Computed values

Compound & System & Functional & Remark & Result \\
\hline
reaction Al(CH$_3$)$_2$Cl* + CoCl$_2$* → Al(CH$_3$)$_2$Cl$_2$* + CoCl* on the Al/Co-terminated CoAl(110) surface & - & harmonic transition-state theory on RPBE//rev-vdW-DF2 & close to its periodic image, so may depend on the cell's size; only an estimate, as no saddle converged & log10 of the forward rate constant in s⁻¹ at 200 °C, per site at unit coverages 10.2; log10 of the forward rate constant in s⁻¹ at 300 °C, per site at unit coverages 10.5; log10 of the forward rate constant in s⁻¹ at 400 °C, per site at unit coverages 10.8 \\
Si-transfer step from adsorbed SiOH to the Mo(110) surface, SiOH* → OH* + Si* & - & harmonic transition-state theory on rev-vdW-DF2 & this method missed its lab check on barriers & log10 of the forward rate constant in s⁻¹ at 200 °C 4.0; log10 of the forward rate constant in s⁻¹ at 300 °C 5.4; log10 of the forward rate constant in s⁻¹ at 400 °C 6.3; log10 of the reverse rate constant in s⁻¹ at 300 °C, per site at unit coverages 3.8 \\
*H$_2$O + *Cl → *HCl + *OH on the mixed Co/Si-terminated CoSi(100) surface & - & harmonic transition-state theory on r2SCAN+rVV10//rev-vdW-DF2 & the same calculation in rev-vdW-DF2 missed its lab check on barriers; only an estimate, as no saddle converged; the slab's lower magnetic state isn't used & log10 of the forward rate constant in s⁻¹ at 200 °C, per site at unit coverages 7.0; log10 of the forward rate constant in s⁻¹ at 300 °C, per site at unit coverages 7.9; log10 of the forward rate constant in s⁻¹ at 400 °C, per site at unit coverages 8.5 \\
dissociation of adsorbed SiIOC(CH$_3$)(CHC(CH$_3$)(O)) into adsorbed acetylacetonate (acac) and adsorbed SiI on the Ni/Si-terminated (111) surface of NiSi & acac: acetylacetonate & harmonic transition-state theory on RPBE//rev-vdW-DF2 & the barrier may be too low, as DFT didn't follow the whole path & log10 of the forward rate constant in s⁻¹ at 200 °C 10.3; log10 of the forward rate constant in s⁻¹ at 300 °C 11.0; log10 of the forward rate constant in s⁻¹ at 400 °C 11.5; log10 of the reverse rate constant in s⁻¹ at 300 °C, per site at unit coverages 3.1 \\
the reaction Ti(NH3)Br3* → Ti(NH2)Br3* + H* on N/Ti-terminated TiN(100) & - & harmonic transition-state theory on optB88-vdW//rev-vdW-DF2 & the same calculation in rev-vdW-DF2 missed its lab check on barriers & log10 of the forward rate constant in s⁻¹ at 200 °C 8.0; log10 of the forward rate constant in s⁻¹ at 300 °C 8.7; log10 of the forward rate constant in s⁻¹ at 400 °C 9.2; log10 of the reverse rate constant in s⁻¹ at 300 °C, per site at unit coverages 2.2 \\
the reaction SiH3OCH(CH2N(CH3)2)(CH3)* → dmap* + SiH3* on Ni(111) & dmap: 1-dimethylamino-2-propoxide & harmonic transition-state theory on r2SCAN+rVV10//rev-vdW-DF2 & the same calculation in rev-vdW-DF2 missed its lab check on barriers; the path may rise further; it probably has a faster way to split; only an estimate, as no saddle converged; further bonds break past the saddle & log10 of the forward rate constant in s⁻¹ at 200 °C 10.1; log10 of the forward rate constant in s⁻¹ at 300 °C 10.4; log10 of the forward rate constant in s⁻¹ at 400 °C 10.7; log10 of the reverse rate constant in s⁻¹ at 300 °C, per site at unit coverages -6.7; log₁₀ of the surface reaction probability per collision from the gas phase at 300 °C 0.0 \\
reaction [CH3][N]1[SiH]2[N]([CH3])[C]12[CH3]* → cyclo[C(CH3)N(CH3)SiHN(CH3)]* on Ir(111) & - & harmonic transition-state theory on optB88-vdW//rev-vdW-DF2 & the same calculation in rev-vdW-DF2 missed its lab check on barriers; a pose with a barely broken bond is lower; it probably has a faster way to split; further bonds break past the saddle & log10 of the forward rate constant in s⁻¹ at 200 °C 8.5; log10 of the forward rate constant in s⁻¹ at 300 °C 9.3; log10 of the forward rate constant in s⁻¹ at 400 °C 9.8 \\
reaction Sc(Me-amd)Cp2* → Sc(cyclo[CCHCHCHCH])(Me-amd)(Cp)* + H* on Al/Sc-terminated Al3Sc(111) & Me-amd: N,N'-dimethylacetamidinate & harmonic transition-state theory on r2SCAN+rVV10//rev-vdW-DF2 & the same calculation in rev-vdW-DF2 missed its lab check on barriers; a lower path, on which other bonds change too, may exist & log10 of the forward rate constant in s⁻¹ at 200 °C 3.2; log10 of the forward rate constant in s⁻¹ at 300 °C 5.0; log10 of the forward rate constant in s⁻¹ at 400 °C 6.3; log10 of the reverse rate constant in s⁻¹ at 300 °C, per site at unit coverages -5.1; log₁₀ of the surface reaction probability per collision from the gas phase at 300 °C -3.5 \\